DFT results

With PBE, we obtain for hexagonal LiNaO in P6_3/mmc an E_f of -1.44 eV atom⁻¹. Calculations on rhombohedral SnMn3O in R-3m with r2SCAN (remark: doubtful: it includes the strain energy of another functional's geometry) yield an E_f of -0.55 eV atom⁻¹. With PBE+D3(BJ), we obtain for trigonal SnTiS4 in P3m1 an E_f of -0.93 eV atom⁻¹. Calculations on orthorhombic NbWSi4 in Cmmm with PBE yield an E_f of -0.41 eV atom⁻¹. Calculations on orthorhombic Sn2CuAu2Pd3 in Pmm2 with r2SCAN (remark: doubtful: it includes the strain energy of another functional's geometry) yield an E_f of -0.24 eV atom⁻¹. With rev-vdW-DF2, we obtain for hexagonal PtZrCo6Ge5 in P-6m2 (remark: doubtful: it includes the strain energy of another functional's geometry) an E_f of -0.26 eV atom⁻¹. Calculations on monoclinic Mn2YBaO6 in C2/m with PBE+U yield an E_f of -2.72 eV atom⁻¹. With PBEsol+D3(BJ), we obtain for Zn2PI in P3m1 an E_f of -0.33 eV atom⁻¹. Calculations on rhombohedral NbZrCSi in R3m with PBEsol yield an E_f of -0.64 eV atom⁻¹. Calculations on CrTiHfN3 in P3m1 with RPBE (remark: doubtful: it includes the strain energy of another functional's geometry) yield an E_f of -1.10 eV atom⁻¹. Calculations on ZrTiSi2 in P2/m with PBE yield an E_f of -0.54 eV atom⁻¹. With PBE+U, we obtain for orthorhombic InNiCu2F7 in Imma an E_f of -2.02 eV atom⁻¹. Calculations on orthorhombic CrTmSi2O7 in Cmme with PBE+U yield an E_f of -3.16 eV atom⁻¹. Calculations on trigonal AlGaBN3 in P3m1 with PBEsol yield an E_f of -0.80 eV atom⁻¹. With PET-OMat-S (machine-learned potential), we obtain for monoclinic W2NbTa in C2/m an E_f of -0.04 eV atom⁻¹. With PET-MAD-S 1.6 (machine-learned potential), we obtain for tetragonal TaHfC2 in P4/mmm an E_f of -0.93 eV atom⁻¹. With PBE, we obtain for WIrO4 in P-421m (remark: doubtful: it includes the strain energy of another functional's geometry) an E_f of -1.31 eV atom⁻¹. With PBE+D3(BJ), we obtain for trigonal WNbS2Te2 in P3m1 an E_f of -0.61 eV atom⁻¹. With MACE-MPA-0 (machine-learned potential), we obtain for tetragonal TaZnSrO4 in I4mm an E_f of -2.46 eV atom⁻¹. With LDA, we obtain for rhombohedral PbSi3C4 in R3m (remark: doubtful: it includes the strain energy of another functional's geometry) an E_f of 1.09 eV atom⁻¹. With PBE+D3(BJ), we obtain for trigonal In2SeS in P-3m1 an E_f of -0.53 eV atom⁻¹. With PBE, we obtain for rhombohedral TiBaO3 an E_f of -3.10 eV atom⁻¹. Experiment gives TiBaO3 (P4mm) a formation enthalpy of -1659.8 kJ/mol (298 K). Calculations on orthorhombic CoFe2Mn in Pmmm with MACE-MPA-0 (machine-learned potential) yield an E_f of 0.02 eV atom⁻¹. Calculations on beta-HgAg2I4 with PBEsol yield an E_f of -0.43 eV atom⁻¹. With PBE, we obtain for Nd2Co3Ga9 in Cmcm an E_f of -0.46 eV atom⁻¹. With PW91, we obtain for monoclinic GeCO4 in Cc an E_f of -1.14 eV atom⁻¹. Calculations on NaBiO2 in P63/mmc with PBEsol (remark: doubtful: it includes the strain energy of another functional's geometry) yield an E_f of -1.16 eV atom⁻¹. Calculations on Zr6CN3 in R3 with PBE yield an E_f of -1.26 eV atom⁻¹. With r2SCAN, we obtain for orthorhombic SnTiO4 in Pnc2 an E_f of -2.61 eV atom⁻¹. Calculations on rhombohedral BiInAu4 in R3 with PBEsol yield an E_f of -0.07 eV atom⁻¹. With PBE, we obtain for cubic RuMo2 in Fm-3m an E_f of 0.72 eV atom⁻¹. Calculations on monoclinic In4B2P5As in Pm with PBE yield an E_f of 0.00 eV atom⁻¹.